We ran r²SCAN on Ir3Pt5 (P4/mmm, no. 123) and found that its average volume per atom is 14.9 Å³/atom.